{"compound": "K1 Sb1 Sr1", "space_group": "P4/nmm", "method": "LAK", "median energy of the optical transitions [eV]": 3.580}
{"compound": "Cd1 O6 Se1 Sr2", "space_group": "Fm-3m", "method": "DFT (PBEsol)", "remark": "doubtful", "hole mass (harmonic mean over directions) [m_e]": 1.191}
{"compound": "C2 Co1 Ir1 Ni4 Zn2", "space_group": "I4/mmm", "method": "rev-vdW-DF2", "remark": "doubtful: it includes the strain energy of another functional's geometry", "formation energy [eV/atom]": 0.0}
{"compound": "Cd2 S1 Te1", "space_group": "R3m", "method": "DFT (r2SCAN)", "volume [Å³/atom]": 30}
{"compound": "B4 N5 Sc1", "space_group": "Imm2", "method": "DFT (r2SCAN)", "remark": "doubtful", "electron effective mass [m_e]": 0.78}
{"compound": "GaB2NP2", "space_group": "P3m1", "method": "SevenNet-0 (machine-learned potential)", "lowest optical phonon at the zone centre (negative if imaginary) [cm⁻¹]": 95.90}
{"compound": "hexagonal close-packed Zr", "method": "WC+SOC", "density of states within about 0.2 eV of the Fermi level [states/eV per atom]": 1.136, "mean Fermi velocity [10⁵ m/s]": 2.794}
{"compound": "Lu1 Mn1 Rh2", "space_group": "Pmmm", "method": "PET-OMat-S (machine-learned potential)", "bulk modulus [GPa]": 133}
{"compound": "A15 V3Co", "system": "-3% uniaxial deformation along [001]", "method": "DFT (PBEsol)", "volume [Å³/atom]": 12}
{"compound": "Pb3 Se2 Sn1 Te2", "space_group": "P4/mmm", "system": "-0.75% uniaxial deformation along [110]", "method": "PET-OMat-S (machine-learned potential)", "energy relative to the unstrained cell [meV/atom]": 0.601, "uniaxial stress, positive in tension [GPa]": -0.797}
{"compound": "Co2 Fe1 Ni3", "space_group": "P4/mmm", "method": "DFT (LDA)", "density of states within about 0.2 eV of the Fermi level [states/eV per atom]": 1.053, "spin polarisation near the Fermi level [%]": -63.43, "largest spin moment on one atom [μB]": 2.368, "magnetocrystalline anisotropy (positive for an easy axis) [meV/atom]": 0.036, "magnetocrystalline anisotropy per volume (positive for an easy axis) [MJ/m³]": 0.564, "orbital moment of the most magnetic element [μB]": 0.041}
{"compound": "ZnHg2S3", "space_group": "Cc", "method": "DFT (PBEsol)", "onset of strong absorption (10 per μm) [eV]": 1.962, "reflectance at 589 nm [%]": 28.56, "refractive index at 589 nm": 3.185, "extinction coefficient at 589 nm": 0.565, "refractive index at 193 nm": 2.138, "extinction coefficient at 193 nm": 1.656}
{"compound": "K5BiO5", "space_group": "C2/m", "method": "TASK", "electron effective mass [m_e]": 1.21}
{"compound": "Ag2 Mg1 S4 Sn1", "space_group": "P-42m", "method": "OFR2", "electron effective mass [m_e]": 0.16}
{"compound": "beta-AgAlO2", "system": "+0.5% uniaxial deformation along [010]", "method": "DFT (PBEsol)", "onset of strong absorption (10 per μm) [eV]": 3.480, "reflectance at 589 nm [%]": 13.43, "refractive index at 589 nm": 2.137, "extinction coefficient at 589 nm": 0.183, "refractive index at 193 nm": 2.021, "extinction coefficient at 193 nm": 0.887}
{"compound": "As1 Ba1 Bi1 Mg2", "space_group": "P3m1", "system": "Cm chemical order, 50% hetero-pairs", "method": "HSE12", "computed band gap [eV]": 1.3}